{"compound": "ZB gallium monoarsenide", "system": "interstitial H atom, charge -1, atom: As with 4 Ga at 2.44 to 2.91 Å, 4.6 Å from the defect", "method": "PBEsol ΔSCF on r2SCAN geometries", "remark": "such values missed their lab check; one k-point can split like atoms by about 0.3 eV", "core-level As 3d binding-energy shift (relative to the perfect crystal) [eV]": -0.62}
{"compound": "Al2O3 on As-terminated In0.5Ga0.5As(001)", "system": "As atom (bonded to 1 As at 2.55 Å, 1 Ga at 2.59 Å and 1 In at 2.76 Å; 0.0 Å from the defect's centre; 0.9 Å into the In0.5Ga0.5As from the interface) at an As dangling bond (backed by one Al, one Ga and one In) (charge +1; 0.9 Å into the In0.5Ga0.5As from the interface) in a stack", "method": "PBEsol ΔSCF on HSE06 geometries", "remark": "atoms' shifts narrowly missed their lab check; one small model of the interface; the alloy is an ordered stand-in; atoms move off their sites; the defect has rebonded away from its first site", "core-level As 3d binding-energy shift (relative to the same atom without the defect) [eV]": -0.01, "initial-state part of the As 3d shift (relative to the same atom without the defect) [eV]": 0.45, "final-state (screening) part of the As 3d shift (relative to the same atom without the defect) [eV]": -0.46}